With DFT-HSE06, we obtain for the point defect Li_Zn in AgZn₃InS₅ (P1) (on the 1a site, fractional coordinates 0.5, 0.34, 0.01) (remark: further charges may be stable) a (0/−1) defect level above the top of the valence band of 0.12 eV and a (0/−1) defect level below the bottom of the conduction band of 2.29 eV.